With hybrid DFT (HSE06), we obtain for CaMgZn4N4 in P-3m1 a net magnetization of 0.00 μ_B/atom.
With DFT (r2SCAN), we obtain for Ra2NdBiO6 in I4/m (remark: 4f moments left out) a net magnetization of 0.00 μ_B/atom.
With DFT (r2SCAN), we obtain for LuMn4Si2 in P42/mnm a net magnetization of 0.00 μ_B/atom.
With r2SCAN+U, we obtain for Ba2Sr5V2O11 in I4/mmm a net magnetization of 0.00 μ_B/atom.
Calculations on CoAlSb2Se6 in Pmn2_1 with r2SCAN+rVV10 yield a net magnetization of 0.00 μ_B/atom.
Calculations on La2Pa4O13 in C2/m with DFT (r2SCAN) yield a net magnetization of 0.00 μ_B/atom.
Calculations on La2Hg3Cd in P6/mmm with DFT (r2SCAN) yield a net magnetization of 0.07 μ_B/atom.
With DFT (PBE), we obtain for LuIrBeSi2 in I-4m2 a net magnetization of 0.00 μ_B/atom.